* one F atom replacing one O atom in a-InGaZnO4 at a reduced density of 5.24 g/cm³, O site, originally CN = 4 with r(Ga–O) = 1.86, 1.90 Å and r(Zn–O) = 2.03, 2.27 Å: HSE06 (relaxed in HSE06) (remark: a learned potential made the glass; not checked against measurements; one site in one model; the ion has left its site, so it's more like an interstitial near a neutral vacancy) transition level ε(1+/1-) measured down from the CBM -0.32 eV